{"compound": "Ca₄Pb₃Tl", "space_group": "No. 123", "method": "r²SCAN", "net magnetic moment μ [μ_B/atom]": 0.00}
{"compound": "LiNi2Al4", "space_group": "R-3m", "method": "PBEsol", "net magnetic moment μ [μ_B/atom]": 0.00}